At the PBE+U level, Cr2Ni2BaO8 [P1, triclinic] shows an energy of formation of -1.90 eV/atom.